{"compound": "amorphous indium gallium zinc oxide with an atomic ratio of In:Ga:Zn = 2:3:1", "system": "Zn atom (bonded to 4 O; 3.67 Å from the defect) at an O vacancy holding two H (charge 0; as two H on metals; the missing O was bonded to 1 In and 2 Ga; nearest metals In at 1.9 Å, Ga at 2.0 Å, Ga at 2.5 Å, Ga at 3.2 Å and Ga at 3.6 Å)", "method": "r2SCAN meta-GGA", "remark": "such values missed their lab check; a learned potential made the glass; includes a lasting rearrangement of the glass", "⁶⁷Zn quadrupolar coupling constant C_Q [MHz]": 20.1, "asymmetry parameter η of the electric field gradient tensor": 0.09}